Computed values

compound & symmetry & functional & remark & energy of formation [eV/atom] \\
\hline
Zr4TiZn & P4/mmm & r²SCAN & - & -0.05 \\
LiZrRhGe & F-43m & r²SCAN & - & -0.83 \\
H$_{2}$Sb$_{2}$ZrO$_{6}$ & P-3m1 & r²SCAN & doubtful: it includes the strain energy of another functional's geometry & -1.53 \\
Cd$_{3}$Sc$_{3}$As$_{3}$Se$_{2}$S & Cm & GGA-PBEsol & doubtful: it relaxed to a cell whose proportions differ from the given one's by over 8% & -0.74 \\